Computed values

low-density non-crystalline InGaZnO4 (mass density 5.24 g/cm³), O atom (bonded to 2 Ga and 1 Zn; 3.79 Å from the defect) at an O vacancy holding two H (charge +2; as one H on metal and a hydroxyl; the missing O was bonded to 2 In and 2 Zn; nearest metals In at 2.0 Å, In at 2.2 Å, Zn at 2.2 Å, Zn at 2.3 Å and Ga at 3.4 Å)
functional: r2SCAN
remark: not checked against measurements; a learned potential made the glass; without the cell's charged background, about 0.2 eV higher per unit of positive charge; with the core hole its sign may differ
initial-state O 1s binding-energy shift (relative to its element's mean in the defect-free film): 0.12 eV
initial-state O 1s binding-energy shift (relative to the same atom without the defect): 0.31 eV